Calculated properties

At the DFT (LDA) level, an isolated sheet of Ga2ZnS4 shows an electron affinity of 4.31 eV.
At the DFT (LDA) level, the Se_S defect (site 2 of 5) in a sheet of ordered Hf0.4Zr0.6S2 (sublattice concentration 1/20) shows an electron affinity of 5.48 eV.